DFT results

Ag2ZnPbTe4 (I-42m) was studied in HSE06, where its density of states within about 0.2 eV of the Fermi level equals 0.091 states/eV per atom.

Within PBEsol, MgCdZn4O6 (P3m1) is found to have an energy of formation of -1.57 eV per atom.

AuAgF6 (P312) was studied in LDA, where its volume equals 13.5 Å³ per atom.

Mg₃PtGa₃Ge₂ (No. 189) was studied in LDA, where its energy of formation equals -0.40 eV per atom.

Rb₂SrCaAs₂ (No. 115) was studied in SevenNet-l3i5 (machine-learned potential), where its volume equals 38.4 Å³ per atom.

Within HSE06, Ga₅N₃As₂ (No. 160) (+1% biaxial strain parallel to (101̄0)) is found to have a calculated band gap of 0.00 eV.

Within r²SCAN, Cs₄Cd₂SeS₃ (No. 8) is found to have a volume of 36.2 Å³ per atom.

Within PET-MAD-S 1.6 (machine-learned potential), Cu₂B₂STe₃ (No. 5) is found to have an energy of formation of -0.02 eV per atom.

AgPbP (No. 160) was studied in SOGGA, where its energy of formation equals 0.38 eV per atom.

Within PET-OMat-S (machine-learned potential), Be₂PbS₃ (No. 164) is found to have a bulk modulus of 80 GPa.

lime (CaO) (-0.8% [110] uniaxial strain) was studied in rigid-ion Morse (force field), where its energy relative to the unstrained cell equals 0.383 meV/atom and its uniaxial stress, positive in tension equals -1.125 GPa.

MgCu2Sn2 (C2/m) was studied in HSE06 (remark: without LO-TO splitting), where its top optical phonon equals 212 cm⁻¹.